{"compound": "SnNi2Sb(11-20) slab", "space_group": "P-6m2", "system": "film 5.9 angstroms in thickness", "method": "DFT-r2SCAN", "D(E) averaged from about 0.2 eV below to about 0.2 eV above E_F [states/eV per atom]": 0.494}
{"compound": "LiBa4Ta3O12", "space_group": "Im-3m", "system": "neutral O vacancy (5-fold site), 40-atom cell, from the pure elements", "method": "DFT-r2SCAN", "formation energy E_f [eV]": 6.35}
{"compound": "SrAlSiN3", "space_group": "P21", "system": "neutral Si vacancy, 48-atom cell", "method": "DFT-PBEsol", "remark": "doubtful: the moment doesn't fit the electron count, so bands are partly filled on this k-mesh", "net μ_spin per cell [Bohr magnetons]": 3.113, "largest on-site spin moment [Bohr magnetons]": 0.617}
{"compound": "GaCo2Fe", "space_group": "Fm-3m", "system": "point defect Cd(Fe), 1-in-8 replacement", "method": "PET-OMat-S (machine-learned potential)", "energy of substitution [eV]": 1.61}
{"compound": "Sn2ZrS6", "space_group": "P-31m", "system": "freestanding sheet, layer number N = 1", "method": "mTASK", "CBM effective mass [m_e]": 0.40}
{"compound": "CuNi3Co2", "space_group": "P-3m1", "method": "DFT-PBEsol", "D(E) averaged from about 0.4 eV below to about 0.4 eV above E_F [states/eV per atom]": 1.224, "DOS spin polarization near E_F [%]": -62.09, "largest on-site spin moment [Bohr magnetons]": 1.698}
{"compound": "Cd5HgO6", "space_group": "C2/m", "method": "DFT-r2SCAN", "calculated bandgap energy [eV]": 0.00}
{"compound": "Mn3Ge", "space_group": "P63/mmc", "system": "(10-11) surface, 6.0 Å film", "method": "DFT-r2SCAN", "remark": "doubtful", "surface energy [J m⁻²]": 1.41}